First-principles data

Within DFT (r2SCAN), PdAsTe (P2₁3) is found to have a magnetic moment of 0.00 μ_B/atom.